Calculated properties

r2SCAN meta-GGA gives the Au interstitial (Au$_{i}$) in divanadium nitride in P$\bar{3}$1m, trigonal an Au Bader charge of -1.51 e, a magnetic moment on the Au atom of 0 Bohr magnetons, a relaxation volume of 22.4 Å³ and a d$_{min}$(Au-V) of 2.32 Å.
RPBE predicts that ruthenium monosilicide in Pm$\bar{3}$m, cubic (under uniaxial strain perpendicular to (100), in-plane lattice parameters fixed) (remark: past the first instability in r2SCAN) has a tensile stress (true) at 48% extension of 41.6 GPa.
optB88-vdW//rev-vdW-DF2 gives the bond-breaking step CH$_3$CH$_2$OH* → CH$_3$CH$_2$O* + hydrogen adatom on molybdenum (110) with a preadsorbed N(CH$_3$)$_2$ density of 4.5 nm⁻² (supercell area of 1.12 nm²) (remark: the same calculation in rev-vdW-DF2 missed its lab check on clean surfaces' barriers; the layer rearranges into a higher form than its reference, and a lower one may exist; any barrier to entering the layer is left out) an apparent activation barrier, referenced to the gas-phase reactant of -0.17 eV.
DFT (PBEsol) gives the Bi_n cluster (n = 4) adsorbed on a 1T-phase SnS$_2$ monolayer (minimum-energy configuration found, non-reacted with the surface) (remark: the same calculation in r2SCAN+rVV10 missed its lab check) a cluster binding energy per atom with respect to atoms in vacuum (> 0 if bound) of 2.49 eV and an energy to split into supported clusters of 2 and 2 atoms of 2.40 eV.
r²SCAN+rVV10 gives a threefold-coordinated Si atom with one dangling bond and three C neighbours, near the interface between SiO$_2$ and 4H-SiC(1$\bar{1}$00) (0.2 Å into the 4H-SiC from interface 1, total charge 0, reaction: Si• + HF → Si-F + H) (remark: one path at one site in one model; the released atom ends up bonded, not free; a higher saddle may be missing; not checked against measurements) a ΔE$_{TS}$ vs. DB⁰ + HF(g) of 0.28 eV.
r²SCAN+rVV10 gives one Fe atom on free-standing monolayer 1H-WS2 with O in place of one S of the upper face (at the transition state for passing through) (remark: the path crosses beside the opening) a z coordinate relative to the sheet's mid-plane of -0.07 Å and a net Bader charge of Fe of 0.47 e.
HSE06 hybrid DFT predicts that substitutional Ce on the Si site (Ce$_{Si}$) in β-silicon nitride in P6$_3$/m, hexagonal has a shortest Ce–N separation, defect charge -2 of 2.29 Å and a displacement of Ce from the lattice site in charge state -2 of 2.30 Å.
harmonic transition-state theory on r²SCAN+rVV10//rev-vdW-DF2 gives the reaction Ti(C6H6)2* → Ti(cyclo[CCHCHCHCHCH])(C6H6)* + H* on Si/Ti-terminated C54-TiSi2(131) (axes a < b < c) (remark: the same calculation in rev-vdW-DF2 missed its lab check on barriers; the barrier may be too low, as DFT didn't follow the whole path) a 200 °C forward rate constant, log10(k/s⁻¹) of 6.5, a 300 °C forward rate constant, log10(k/s⁻¹) of 7.3, a 400 °C forward rate constant, log10(k/s⁻¹) of 7.9, a log10 of the reverse reaction rate per site in s⁻¹ at unit coverages and 300 °C of -6.9 and a log10 of the reactive sticking coefficient at 300 °C of 0.0.
r²SCAN+rVV10 on rescaled PBEsol geometries predicts that cleavage through a sheet of Sn on Fe sites in the (100) plane of Fe in Im-3m (3.22 Sn per nm² or 1 per 4 primitive cells of the plane, neutral cell, cut between atomic planes 1.39 Å apart) (remark: not checked against measurements) has a relaxed work of separation W$_{sep}$ (both surfaces combined) of 4.50 J m-2.
r²SCAN+rVV10 gives an anatase-based superlattice with TiO$_2$ and GeO$_2$ layers parallel to the (100) plane (2 and 2 cation planes in turn, stress-free, space group Pmna) (remark: not checked against measurements) an average length of the bonds to titanium of 1.931 Å, a minimum bond length around Ti of 1.901 Å, an effective coordination number of Ti of 6, a Δr$_{max}$(Ti) from the ideal site of 0.03 Å, an average length of the bonds to germanium of 1.902 Å and a minimum bond length around Ge of 1.880 Å.
r2SCAN meta-GGA predicts that platinum cobalt oxide in R$\bar{3}$m, rhombohedral (delafossite structure, in shear on (0001) along [01-10], other stresses relaxed) has a shear component of the Cauchy stress at an imposed shear strain of 1.4% of 1.18 GPa, a shear component of the Cauchy stress at an imposed shear strain of 3.5% of 2.99 GPa, a shear component of the Cauchy stress at an imposed shear strain of 7% of 6.03 GPa, a shear component of the Cauchy stress at an imposed shear strain of 10.5% of 9.18 GPa, a shear component of the Cauchy stress at an imposed shear strain of 14% of 12.5 GPa and a shear component of the Cauchy stress at an imposed shear strain of 17.5% of 15.9 GPa.
PBEsol (partly with r²SCAN force constants) + T-matrix and Boltzmann transport predicts that a vacant Ga lattice site in indium gallium zinc oxide in R3m, rhombohedral (modeled as ordered, q = -3 defects at 1E20/cm³, no phonon scattering by electrons or holes) (remark: the same calculation in r2SCAN missed its lab check on dopants that give free carriers; the defect's scattering is probably a little low; the real, disordered material conducts heat much less well; a lower structure may have been missed; this charge state may not be the stable one) has a defect contribution to the mean phonon scattering rate at 0.5 THz of 0.16 ns⁻¹, a defect contribution to the mean phonon scattering rate at 1 THz of 2.7 ns⁻¹, a defect contribution to the mean phonon scattering rate at 1.5 THz of 18 ns⁻¹ and a defect contribution to the mean phonon scattering rate at 2 THz of 110 ns⁻¹.
RPBE//r²SCAN+rVV10 gives the removal of one surface atom as Rh(g) on Br-adsorbed Rh(100) (θ = 13.9 Br/nm², initially adsorbate-free surface) (1.15 nm² supercell) (remark: not checked against measurements; a rebuilt layer, which a real surface needn't reach; an upper bound; its electronic state is in doubt; r2SCAN+rVV10's magnetism here may be an artefact) a lowest removal energy found among the sites, with any ligands supplied by the surface of 5.34 eV.
r2SCAN meta-GGA gives an Ta atom dissolved interstitially in amorphous InGaZnO$_4$ (electron chemical potential at midgap) (remark: not checked against measurements; a learned potential made the glass; the cell was lower at charge +4, which isn't counted) a stable charge state q of 5 e.
HSE06 on r²SCAN geometries gives GaAs (F-43m) with Cl on 3.12% of the As sites (6.9×10²⁰ cm⁻³) (periodic array of neutral dopants, at the undoped r2SCAN lattice, site symmetry mm2, no spin-orbit coupling) (remark: not checked against measurements) a computed energy gap of the pure host crystal of 1.304 eV.
r²SCAN on HSE06 geometries gives the N–Y complex (N$_{O}$–Y$_{Hf}$) in hafnon (hafnium silicate) (charge 0, spin 1, about Cs symmetry, nucleus: O with 1 Si at 1.60 Å and 2 Hf at 2.12 to 2.27 Å, 2.7 Å from the atom with the most spin, mean of 2 alike) (remark: in a test radical the isotropic part was over 25% off the all-electron value) a ¹⁷O A$_{iso}$ of -2.51 MHz and a ¹⁷O anisotropic hfi parameter (A∥ − a)/2 of -3.51 MHz.
r2SCAN meta-GGA predicts that the Si–H complex (Si$_{La}$–H$_{i}$) in hexagonal lanthana in P$\bar{3}$m1, trigonal (charge 0, Cs symmetry, local vibrational mode: the 4th highest of 7) (remark: its lab check passed, but had no case like this) has a harmonic frequency ω of 879 cm^-1 and a wavenumber ν̃ in the harmonic approximation (Si-30 replacing Si-28 on the defect's Si site) of 866 cm^-1.
TASK gives silicon interstitial close to the SiO$_2$/Si$_3$N$_4$ interface (6.6 Å into amorphous Si$_3$N$_4$ from interface 2, bonded to 4 N at charge +4 and to 1 H + 2 N + 1 Si at charge -2) (remark: one site in one model; its rebonding leaves an atom further out short of a bond; the defect moves or rebonds away from this site; not converged with the cell's size; the same calculation in HSE06 missed its lab check) a +2/0 trap level above the valence band edge of amorphous Si$_3$N$_4$ of 1.55 eV.
r2SCAN meta-GGA gives an H atom (neighbours Zn at 1.69 Å (which has 4 O), Zn at 1.93 Å (4 O), In at 2.27 Å (5 O); nearest O at 2.54 and 2.60 Å) at interstitial H (charge -1; as H on metal; nearest metals Zn at 1.7 Å, Zn at 1.9 Å, In at 2.3 Å, Zn at 2.5 Å and Zn at 3.1 Å) in amorphous indium gallium zinc oxide with an atomic ratio of In:Ga:Zn = 5:1:6 (remark: such values missed their lab check, which had only other elements; a learned potential made the glass; usually not the lowest form at this charge; includes a lasting rearrangement of the glass) a C_Q(²H) of 0.042 MHz and an EFG tensor asymmetry of 0.41.
optB88-vdW//rev-vdW-DF2 predicts that the reaction Ni(iPr-amd)2* → Ni(iPr-amd)* + iPr-amd* on Ni/Si-terminated NiSi(111) precovered with 3.9 Cl per nm² (1.54 nm² cell, iPr-amd: N,N'-diisopropylacetamidinate) (remark: the same calculation in rev-vdW-DF2 missed its lab check on clean surfaces' barriers; the surface itself rearranges; the layer rearranges into a higher form than its reference, and a lower one may exist; an adsorbed state may be short-lived; the saddle has no imaginary mode on a rigid slab; the search may have missed a lower arrangement of the layer) has a barrier height from the adsorbed reactant to the transition state of 0.42 eV.
r2SCAN meta-GGA gives transport of a substitutional Ru atom with an accompanying vacancy on the Rh sublattice along the Σ3 (111)[1$\bar{1}$0] symmetric tilt grain boundary of CsCl-prototype RhAl (remark: not checked against measurements) a migration barrier along [1$\bar{1}$0] of 2.84 eV, a migration barrier along [11$\bar{2}$] of 2.84 eV, a lowest activation energy for migration along the boundary minus that in the bulk of -1.41 eV and a migration barrier in the easiest direction minus the bulk's, plus the segregation energy of -1.47 eV.
r2SCAN meta-GGA predicts that N solute at the fcc Ir Σ5 (001) twist boundary (areal solute density 1.35 atoms/nm²) (remark: this method missed its lab check) has a solute segregation energy from its most stable site in bulk Ir to the most favourable segregation site (negative for exothermic segregation) of -1.57 eV.
dielectric-dependent r²SCAN hybrid on r²SCAN geometries gives O_As at the perfect screw dislocation in gallium arsenide in F$\bar{4}$3m, cubic (Burgers vector 1/2⟨110⟩, line along ⟨110⟩, core structure: glide set, reconstructed with a double period, one defect per 16.0 Å of line) (remark: the same calculation in r2SCAN missed its lab check in Si) a binding energy to the dislocation (positive = attractive) for a mid-gap Fermi level, charge state -1 at the core and +1 in the bulk of 1.99 eV.
r²SCAN + defect scattering theory predicts that the C–vacancy complex (C$_{i}$–V$_{Hf}$) in hafnium monosilicide in Pnma, orthorhombic (remark: not checked against measurements; only the initial slope, as a whole at.% may add far less; spin-orbit coupling would change it; another form may be the real one) has an average residual resistivity per at.% over crystal directions, dilute limit of 136 μΩ cm per at.%, a Δρ$_0$,a/c in the dilute limit of 139 μΩ cm per at.%, a specific residual resistivity along the b axis (dilute limit) of 123 μΩ cm per at.% and a residual resistivity increase per at.% of defects along [001], dilute limit of 148 μΩ cm per at.%.
r²SCAN+rVV10 predicts that a C atom (in C5H5Mg; bonded to H, 2 C and Mg; one of 5 alike) of the adsorbed product of the step O-H* + MgCp2 → O-Mg(C5H5)* + CpH on (010) β-Ga$_2$O$_3$ hydroxylated to 5.8 bridging and 5.8 terminal OH/nm² (surface coverage 0.73 nm⁻²) (remark: the product may have lower forms) has a d_C-H of 1.08 Å, a d(C–C) of 1.41 Å, a d_C-Mg of 2.46 Å and a z − z(top heavy atom of the adsorbate-free surface) of 1.8 Å.
HSE06 hybrid DFT predicts that V_O near the a-Y$_2$O$_3$/a-SiO$_2$ interface (layer: amorphous SiO$_2$, distance from interface 1: 0.2 Å, bonded atoms: 2 Si + 1 Y) (remark: one site in one model; not converged with the cell's size; this method missed its lab check) has a +2/0 trap level above the valence band edge of amorphous Y$_2$O$_3$ of 1.36 eV, a depth of the (+2/0) defect level below the conduction band edge of amorphous Y$_2$O$_3$ of 3.79 eV, a +2/0 trap level above the valence band edge of amorphous SiO$_2$ of 2.78 eV and a depth of the (+2/0) defect level below the conduction band edge of amorphous SiO$_2$ of 4.70 eV.
HSE06 on r²SCAN geometries predicts that a Ga atom (bonded to 4 O; 3.16 Å from the defect) at interstitial H (charge -1; as a hydroxyl; nearest metals In at 2.5 Å, Ga at 2.6 Å, Ga at 2.6 Å, In at 3.0 Å and Ga at 3.2 Å) in amorphous ternary oxide containing indium and gallium in a mole ratio of 1 to 5 (remark: such values missed their lab check; a learned potential made the glass; metals trap two of the electrons, and in HSE06 such forms are almost never as stable as charge +1) has a ⁷¹Ga NMR quadrupolar coupling parameter C_Q of 25.5 MHz.
B3LYP-D4/C-PCM with no outer waters gives aqueous [Pt(C2H3O2)2(H2O)2] (square planar, singlet, ligand bound by 2 carboxyl O; ligand, in any protonation state: acetate) a highest vibrational wavenumber in the harmonic approximation of 3747 cm^-1.
r2SCAN meta-GGA predicts that an O atom (bonded to 1 In, 2 Ga and 1 Zn; 3.15 Å from the defect) at interstitial H (charge -1; as H on metal; nearest metals In at 1.8 Å, In at 2.1 Å, In at 2.8 Å, Ga at 3.1 Å and In at 3.2 Å) in amorphous indium gallium zinc oxide with an atomic ratio of In:Ga:Zn = 2:1:1 (remark: not checked against measurements; a learned potential made the glass; usually not the lowest form at this charge; without the cell's charged background, about 0.2 eV higher per unit of positive charge; with the core hole its sign may differ) has an O 1s binding energy shift in the initial-state approximation, relative to the O mean in the pristine film of 0.54 eV and an initial-state oxygen 1s core-electron binding energy minus that of the same atom without the defect of -0.08 eV.
G0W0@ωB97X-D3(BJ)//ωB97X-D3(BJ) gives gaseous Sb(SH)3 (name: tris(sulfanyl)antimony) an ionisation energy of occupied level 1, counted from the highest, degenerate levels grouped of 9.2 eV.
transition-state theory with Eckart tunneling on ωB97M-V//ωB97X-D3(BJ) gives the gas-phase protolysis Ti(OH)Br3 + H2O → Ti(OH)2Br2 + HBr (remark: this method missed its lab check on rates) a log10 of the per-collision reaction probability at 100 °C in the high-pressure limit of -9.5, a log10 of the per-collision reaction probability at 200 °C in the high-pressure limit of -8.5, a log10 of the per-collision reaction probability at 300 °C in the high-pressure limit of -7.8 and a log10 of the per-collision reaction probability at 400 °C in the high-pressure limit of -7.2.
r²SCAN+rVV10 predicts that a slab of hexagonal wurtzite Al$_{0.67}$Sc$_{0.33}$N(0001) in contact on both sides with the (0001) surface of short-circuited ruthenium electrodes (8 cation planes thick, ordered alloy with zigzag chains of the rarer cation, hcp Ru strained to fit the film, abrupt single-domain model, with 1/3 N removed for each outermost cation at its top interface, polarized toward the top interface, planes counted from the interface that the polarization points away from) (remark: not checked against measurements) has a Fermi-level density of states of cation layer 7 of 0.019 per eV per cation and a Fermi-level density of states of cation layer 8 of 0.084 per eV per cation.